We ran r2SCAN meta-GGA on Sc12Ni6Ag [Im-3, no. 204] and found that its formation enthalpy is -0.3 eV per atom.
When KPu2O7 [Pm, no. 6] is calculated with r²SCAN+U, the formation enthalpy is -2.3 eV per atom.
When LaNiGe [I4_1md, no. 109] is calculated with r2SCAN meta-GGA, the formation enthalpy is -0.8 eV per atom.
We ran r²SCAN+rVV10 on La6SiAs2Se3 [C2/m, no. 12] and found that its formation enthalpy is -1.9 eV per atom.
We ran r2SCAN meta-GGA on La2RuAg [Fm-3m, no. 225] and found that its formation enthalpy is -0.2 eV per atom.
We ran r²SCAN+rVV10 on CsVH2Br8 [P-1, no. 2] and found that its formation enthalpy is -0.8 eV per atom.
We ran r2SCAN meta-GGA on SrReF6 [R-3, no. 148] and found that its formation enthalpy is -3.1 eV per atom.
When KNa2MgH5 [Immm, no. 71] is calculated with r2SCAN meta-GGA, the formation enthalpy is -0.3 eV per atom.
When Sc3Cu2Au [P4/mmm] is calculated with r2SCAN meta-GGA, the formation enthalpy is -0.5 eV per atom.
When AcSbF8 [P2_1/m, no. 11] is calculated with r2SCAN meta-GGA, the formation enthalpy is -3.3 eV per atom.
We ran r2SCAN meta-GGA on Sc3GeC [Pm-3m, no. 221] and found that its formation enthalpy is -0.9 eV per atom.
When La3Ni3Si [C2/m] is calculated with r2SCAN meta-GGA, the formation enthalpy is -0.4 eV per atom.
When C13H11N7O3 [P2/c, no. 13] is calculated with r²SCAN+rVV10, the formation enthalpy is -0.2 eV per atom.
We ran r²SCAN+rVV10 on BaYCuSe3 [P2_1/m, no. 11] and found that its formation enthalpy is -1.8 eV per atom.
When NaMo2O2Cl6 [C2/m, no. 12] is calculated with r²SCAN+U+rVV10, the formation enthalpy is -1.5 eV per atom.
We ran r²SCAN+rVV10 on (H3O)HSO4 [P212121] and found that its formation enthalpy is -1.2 eV per atom.
When La5CoBi2 [Pbam, no. 55] is calculated with r²SCAN+rVV10, the formation enthalpy is -0.7 eV per atom.
We ran r2SCAN meta-GGA on Mn4Sb3Te [P-6m2] and found that its formation enthalpy is -0.3 eV per atom.
When Bi2212 [Ccc2, no. 37] is calculated with r²SCAN+rVV10, the formation enthalpy is -2.0 eV per atom.
We ran r2SCAN meta-GGA on Y2Zn2Ga [C2/m, no. 12] and found that its formation enthalpy is -0.5 eV per atom.
When Ba8Pt3Au2 [C2/m, no. 12] is calculated with r2SCAN meta-GGA, the formation enthalpy is -0.7 eV per atom.
When SrPd9Ge3 [C2/m, no. 12] is calculated with r2SCAN meta-GGA, the formation enthalpy is -0.5 eV per atom.
We ran r²SCAN+rVV10 on Fr2NbBr5Cl [I4mm] and found that its formation enthalpy is -1.6 eV per atom.
When RhPd [R-3m, no. 166] is calculated with r2SCAN meta-GGA, the formation enthalpy is 0.0 eV per atom.
When Ge7Si9 [P1, no. 1] is calculated with r2SCAN meta-GGA, the formation enthalpy is 0.0 eV per atom.
When Ti4SnTe8 [R-3m] is calculated with r²SCAN+rVV10, the formation enthalpy is -0.7 eV per atom.
We ran r2SCAN meta-GGA on Pd4PtAu7 [P-3m1] and found that its formation enthalpy is -0.1 eV per atom.
We ran r2SCAN meta-GGA on Tl2Mg2Mo3O12 [P2_13, no. 198] and found that its formation enthalpy is -2.2 eV per atom.
When La8In2Ga [Immm, no. 71] is calculated with r2SCAN meta-GGA, the formation enthalpy is -0.4 eV per atom.
We ran r²SCAN+rVV10 on Tl4CePm3S8 [R-3m, no. 166] and found that its formation enthalpy is -1.7 eV per atom.
We ran r2SCAN meta-GGA on CsBr2F7 [P2_1/c, no. 14] and found that its formation enthalpy is -1.4 eV per atom.
We ran r²SCAN+rVV10 on C10H8Br2Cl2CuN2 [P2_1/c, no. 14] and found that its formation enthalpy is -0.1 eV per atom.